Al1 In1 O6 Y2 [R3] was studied in DFT (PBEsol), where its energy of mixing from Y3AlO6 and In3AlO6 in the R3 structure equals -23.15 meV/atom.